Calculated properties

Calculations on Mg incorporated on the Hf sublattice next to Zr incorporated on the Hf sublattice in monoclinic hafnia (charge -1, spin 1/2, about C1 symmetry, nucleus: Hf with 7 O at 2.03 to 2.21 Å, 2.16 Å from the atom with the most spin) with PBEsol on HSE06 geometries (remark: this charge is never the stable one) yield a local spin population from Voronoi analysis of -0.011 electrons.